Calculated properties

[r2SCAN+U] tetragonal MnCuKF6 (P42/mmc) (remark: not an altermagnet): current spin polarization P (maximized over direction) = 0.00 %, maximal altermagnetic spin-splitting energy = 0.00 eV, average altermagnetic spin splitting = 0.000 eV
[r2SCAN+U+rVV10] monoclinic WSeF2 (P2/m): total magnetic moment per atom = 0.00 Bohr magnetons per atom
[r²SCAN] ThMn2GeSi (I4mm): incompressibility = 102 GPa
[HSE06+D3] triclinic Mo2RhTe4 (P1): calculated E_g (direct) = 0.35 eV, volumetric mass density = 8.27 g/cm^3